Calculated properties

MnCl2Br2 (space group P-1), neutral Mn vacancy defect (Vac_{Mn}), 30-atom cell / HSE06 / calculated widest band gap in the vicinity of the Fermi level: 0.953 eV / calculated E_gap (HOMO-LUMO): 0.953 eV / total spin magnetic moment of the cell: 15 Bohr magnetons / largest on-site spin moment: 3.461 Bohr magnetons
BaZn2Al(11-20) surface (space group R-3m), 4.4 Å film / r2SCAN / surface formation energy: 0.71 J/m^2
InAl5P2As4 (space group P1) / r2SCAN / calculated widest band gap in the vicinity of the Fermi level: 1.977 eV / calculated E_gap (HOMO-LUMO): 1.977 eV
Co3Pd3Ni (space group R3m) / EAM (force field) / lowest optical-branch frequency at the BZ center (negative for an imaginary mode): 45.47 cm^-1
Ag2Cu2TeO6(010) surface (space group C2/m), 13.2 Å film / HSE06 (remark: not the ground state) / electron affinity (EA): 3.85 eV
Ti4C3Bi (space group R-3m) / HSE12 / electronic DOS in a window of about ±0.2 eV centered on the Fermi energy: 0.553 states/eV per atom
TiTaIn2 (space group P4/mmm) / HSE06 / calculated VBM–CBM gap: 0.00 eV
La5InTe4 (space group I4/m), neutral Te vacancy, 30-atom cell / r2SCAN / electronic DOS in a window of about ±0.4 eV centered on the Fermi energy: 0.562 states/eV per atom
V2NiSi2 (space group C2/m) / r2SCAN / minimum nearest-neighbour distance: 2.156 Å
Ta4Ni5Sn5 (space group I-4), neutral Sn vacancy defect (Vac_{Sn}) (9-fold site), 28-atom cell, from the pure elements / PBEsol / ΔEf: 4.87 eV
TaVSi (space group P-62m), neutral antisite vanadium on the Si sublattice (9-fold site), 27-atom cell / r2SCAN (remark: doubtful) / average displacement of first-nearest-neighbor atoms away from the defect site: 0.035 Å / maximum atomic displacement in the host lattice: 0.256 Å
Ga4B2As3Sb3 (space group P3m1) / PBEsol / enthalpy of formation: 0.19 eV per atom